Calculated properties

Sc5Co4Cu (P4/mmm), (110) surface, 6.5 Å film; optB88-vdW; calculated band gap 0.00 eV
InGa3Al2P6 (C2); DFT-HSE06; calculated band gap 2.26 eV
SrCaSi (F-43m); DFT-HSE06; calculated band gap 0.92 eV
RhAl8 (110) (No. 139), 11.9 Å film; DFT-PBEsol; calculated band gap 0.00 eV
FrGaS2 (C2/c), (001) surface, 8.2 Å film; DFT-HSE06; calculated band gap 3.61 eV
Hf2SnS6 (No. 162), ultrathin sheet, 3 layers; TM; calculated band gap 0.94 eV
Mg2CdHg2Te5 (No. 21); r2SCAN+D4; calculated band gap 1.05 eV
HfZr3Sb2P2 (11-20) (No. 156), 7.6 Å film; DFT-PBEsol; calculated band gap 0.00 eV
SrZnBiH (P3m1); GLLB-SC; calculated band gap 0.60 eV
LuScO2 (No. 166); sX-LDA; calculated band gap 0.00 eV
Er2Si2O7 (erbium disilicate) (No. 12); DFT-HSE06; calculated band gap 6.29 eV
MgCu2SiSe3Te (010) (No. 8), 4.1 Å film; HISS; calculated band gap 2.90 eV
Ru4Ni (110) (No. 71), 8.6 Å film; DFT-HSE06; calculated band gap 0.00 eV
Ti2MoFe (No. 123); HISS; calculated band gap 0.00 eV
BaAg2InSe4 (I-42m), (100) surface, 7.2 Å film; DFT-HSE06; calculated band gap 0.00 eV
Hf4ZnGa (101) (No. 124), 8.1 Å film; HSE03; calculated band gap 0.00 eV
Cu4Zn3 (No. 12); DFT-PBEsol; calculated band gap 0.00 eV
In6P5As (100) (No. 5), 18.8 Å film; HISS; calculated band gap 1.83 eV
Rh2AsBi (010) (No. 14), 9.8 Å film; DFT-HSE06; calculated band gap 0.00 eV
GaAl2N2P (P3m1); DFT-HSE06; calculated band gap 0.00 eV
SnPtGe (No. 216); DFT-HSE06; calculated band gap 0.00 eV
Sn3PtS7Te (No. 160); HSE03; calculated band gap 0.85 eV
CaLaPt4In2 (P-6m2), (11-20) surface, 11.5 Å film; DFT-HSE06; calculated band gap 0.00 eV
PbO2 (lead dioxide) (No. 62), (100) facet, 12.2 Å film; HSEsol+SOC; calculated band gap 0.65 eV [experiment: bulk PbO2 (β, P42/mnm): optical gap 1.7 eV]